Crystal; Case; Functional; Normal stress under 16.5% tensile strain [GPa]; Normal stress under 17.25% tensile strain [GPa]
substitutional Zn at the Σ5(310)[001] symmetric tilt grain boundary in fcc Cu; 40-site bicrystal, 3.6 Å wide at its narrowest, GBs every 12 Å, one Zn atom per 0.20 nm² of GB, strained along the GB normal at 0 K with lateral lattice constants fixed, ε = 0 at the pristine bicrystal length, positive = tensile; GGA-PBEsol; 18.3; 18.6